First-principles data

r²SCAN predicts that Mo26Sn (Im-3m, cubic) has a bulk modulus of 265 GPa. r²SCAN predicts that La2TaVO6 (P21/c, monoclinic) has a bulk modulus of 167 GPa. r²SCAN+rVV10 predicts that Ti4Ge4Sb3Te (P4/nmm, tetragonal) has a bulk modulus of 74 GPa. r²SCAN predicts that C11b HfPd2 has a bulk modulus of 172 GPa. r²SCAN gives NdCo9Si4 (I4/mcm) a bulk modulus of 196 GPa. r²SCAN gives NbAs2 (C2/m, monoclinic) a bulk modulus of 135 GPa. r²SCAN gives Zn3Re4Si5O6N10 (R3m, rhombohedral) (ISPIN = 1) a bulk modulus of 281 GPa. r²SCAN gives Ir4Ge3B (Pm, monoclinic) a bulk modulus of 196 GPa. r²SCAN gives Mn4Rh3Te4 (P-43m, cubic) a bulk modulus of 90 GPa. r²SCAN predicts that V6CN (P-1, triclinic) has a bulk modulus of 230 GPa. r²SCAN+U gives Ca2FeGaO6 (P21/c, monoclinic) a bulk modulus of 170 GPa. r²SCAN gives FeCo2 (I4/mmm, tetragonal) a bulk modulus of 200 GPa. r²SCAN+rVV10 predicts that chalcopyrite CdSiAs2 has a bulk modulus of 71 GPa. r²SCAN gives Sc3Cu5 (P4/mmm, tetragonal) a bulk modulus of 107 GPa. r²SCAN predicts that Cd(OH)Br (P-3m1, trigonal) has a bulk modulus of 22 GPa. r²SCAN gives K2MoO4 (C2/m, monoclinic) a bulk modulus of 33 GPa. r²SCAN predicts that In31TcO31N (Cm, monoclinic) has a bulk modulus of 97 GPa. r²SCAN predicts that AgF2 (Cmc21) has a bulk modulus of 15 GPa. r²SCAN gives BaAg5Al7 (Imm2, orthorhombic) a bulk modulus of 79 GPa. GGA-PBEsol predicts that Ti4SiB7 (Pmmm) has a bulk modulus of 242 GPa. r²SCAN gives LaYAl4 (F-43m) a bulk modulus of 75 GPa. r²SCAN gives Pd6B (C2/c, monoclinic) a bulk modulus of 173 GPa. r²SCAN gives La2(O2)3 (R-3c) a bulk modulus of 108 GPa. r²SCAN+rVV10 gives YO (P4/nmm, tetragonal) a bulk modulus of 64 GPa.